Calculated properties

LDA run on Na2BaSnO4 [I-42m] finished: harmonic average of the effective mass of holes over crystal directions = 1.436 m₀
r2SCAN+D3(BJ) run on Zr2PtS3Se3 [P3m1] finished: harmonic average of the effective mass of holes over crystal directions = 1.039 m₀
r²SCAN run on CuNa5O4 [C2/m] (remark: doubtful) finished: harmonic average of the effective mass of holes over crystal directions = 7.888 m₀
r2SCAN-L run on GaInSSe [Cm] finished: harmonic average of the effective mass of holes over crystal directions = 0.386 m₀
optB88-vdW+U run on AuLuO2 [P6_3/mmc] finished: harmonic average of the effective mass of holes over crystal directions = 0.744 m₀
GGA-PBEsol run on Zn2Ge2P2SbAs [P1] finished: harmonic average of the effective mass of holes over crystal directions = 0.105 m₀, shear modulus (VRH average) = 41.24 GPa, polycrystalline Young's modulus (Hill) = 103.4 GPa, highest zone-center phonon frequency of the computed cell = 360.1 cm^-1, ΔE_mix vs. Cc ZnGePAs and Cc ZnGePSb = 10.84 meV per atom, ν (Hill average) = 0.254
GGA-PBEsol run on K2PdS3 [C2/m] (remark: doubtful) finished: harmonic average of the effective mass of holes over crystal directions = 1.315 m₀
r²SCAN run on Zn5PbS4Te2 [Cm] finished: harmonic average of the effective mass of holes over crystal directions = 0.533 m₀
v2-sregTM run on In2Sc2Y3N7 [I4/mmm] finished: harmonic average of the effective mass of holes over crystal directions = 0.401 m₀
LDA run on SnAgKF6 [P312] (remark: doubtful) finished: harmonic average of the effective mass of holes over crystal directions = 8.762 m₀
r²SCAN run on HfMgF6 [Fm-3m] (remark: doubtful) finished: harmonic average of the effective mass of holes over crystal directions = 3.403 m₀
mBEEF run on ThLi2Rb2O4 [C2/m] (remark: doubtful) finished: harmonic average of the effective mass of holes over crystal directions = 3.408 m₀
HSEsol run on Ga6P3SbAs2 [Cm] finished: harmonic average of the effective mass of holes over crystal directions = 0.211 m₀, ΔE_mix vs. Cm Ga2PAs and Cm Ga2PSb = 13.37 meV per atom
AM05 run on LiCsTeO4 [F-43m] (remark: doubtful) finished: harmonic average of the effective mass of holes over crystal directions = 2.574 m₀
r2SCAN+SOC run on Al5P3AsSb [R3m] (remark: doubtful: the gap is so narrow that the bands may be inverted) finished: harmonic average of the effective mass of holes over crystal directions = 0.275 m₀
GFN1-xTB (tight binding) run on Cu2ZnBr4 [P-42m] (remark: doubtful) finished: harmonic average of the effective mass of holes over crystal directions = 3.389 m₀